First-principles data

compound; system; method; remark; ¹¹⁵In isotropic hyperfine constant [MHz]; ¹¹⁵In dipolar hyperfine coupling T (A∥ = A_iso + 2T) [MHz]
bixbyite In2O3; defect pair of an oxygen vacancy and substitutional carbon on the oxygen site, charge +1, spin 1/2, about C1 symmetry, nucleus: In with 5 O at 2.18 to 2.26 Å and 1 C at 2.21 Å, 2.21 Å from the atom with the most spin; DD-PBE0 on HSE06 geometries; "this charge is never the stable one; the isotropic part lacks core polarization"; -73.7; 7.81